{"formula": "inverse perovskite Ba3PbO", "sg": "Pm-3m", "xc": "PBEsol, harmonic", "PBEsol frequency of the lowest zone-center optical mode (imaginary given as negative) [cm⁻¹]": 42, "highest Γ-point phonon frequency without LO-TO splitting (PBEsol) [cm⁻¹]": 156, "lowest phonon frequency at cell-doubling q-points (PBEsol, negative if imaginary) [cm⁻¹]": -13, "most negative phonon frequency (PBEsol, 0 if no imaginary modes) [cm⁻¹]": -13, "highest phonon frequency calculated with PBEsol [cm⁻¹]": 284}